Calculated properties

Formula & Space group & System & Theory & Remark & Result \\
\hline
gallium nitride & - & Fe–F complex (Fe_{Ga}–F_{i}), N↑ − N↓ equivalent to 4 μB at q = 0 and 5 μB at q = -1 & HSE06 & the same atoms are lower as another defect & mass-weighted lattice relaxation ΔQ between the 0 and -1 charge states 1.25 amu^½ Å; largest atom displacement on changing charge state, 0/-1 0.14 Å \\
alpha-alumina & R-3c, rhombohedral & substitutional W on the Al site (W_{Al}), N↑ − N↓ equivalent to 0 μB at q = -3 and 1 μB at q = -4 & HISS & one charge is never the lowest (negative U); an unsure charge correction; a lower state was found & mass-weighted lattice relaxation ΔQ between the -3 and -4 charge states 9.80 amu^½ Å; largest atom displacement on changing charge state, -3/-4 1.29 Å \\
zinc-blende GaAs & F-43m & N on As's site next to interstitial H, net spin 1 μB at charge 0 and 0 μB at charge -1, in a metastable form at charge 0 & HISS & - & mass-weighted lattice relaxation ΔQ between the 0 and -1 charge states 11.47 amu^½ Å; largest atom displacement on changing charge state, 0/-1 1.18 Å \\
silicon & - & Al–C complex (Al_{Si}–C_{i}), total spin moment of 1 μB in the 0 charge state and 0 μB in the -1 charge state, with a metastable structure in the 0 charge state & DD-r2SCAN & - & mass-weighted lattice relaxation ΔQ between the 0 and -1 charge states 0.90 amu^½ Å; largest atom displacement on changing charge state, 0/-1 0.10 Å \\
IGZO & P2/m, monoclinic & Hf–F complex (Hf_{In}–F_{i}), cation-ordered structure, In site coordinated by 6 O, average distance 2.19 Å, total magnetic moment 0 μB for q = +2 and 1 μB for q = +1 & HISS & the same atoms are lower as another defect & mass-weighted lattice relaxation ΔQ between the +2 and +1 charge states 4.66 amu^½ Å; largest atom displacement on changing charge state, +2/+1 0.47 Å \\
aluminum nitride & - & substitutional Os on the Al site (Os_{Al}), N↑ − N↓ equivalent to 3 μB at q = -2 and 2 μB at q = -3 & DD-r2SCAN & - & mass-weighted lattice relaxation ΔQ between the -2 and -3 charge states 3.79 amu^½ Å; largest atom displacement on changing charge state, -2/-3 0.25 Å \\